Calculations on an H atom (neighbours Zn at 1.78 Å (which has 3 O); nearest O at 2.42 and 2.65 Å; H at 2.17 Å) with the most spin in its sphere at an O vacancy holding two H (charge +1; as two H on metals; the missing O was bonded to 1 In and 3 Zn; nearest metals Zn at 1.8 Å, In at 2.0 Å, Zn at 2.1 Å, Zn at 3.0 Å and Zn at 3.1 Å) in amorphous InGaZnO4 of low density (4.75 g/cm³) with HSE06 on r²SCAN geometries (remark: a learned potential made the glass; the structure isn't a minimum in HSE06; this form is never the stable one in HSE06) yield an isotropic ¹H hyperfine coupling of 1104 MHz, a principal ¹H hyperfine value (smallest in size) of 1101 MHz, a principal ¹H hyperfine value (middle in size) of 1103 MHz and a principal ¹H hyperfine value (largest in size) of 1107 MHz.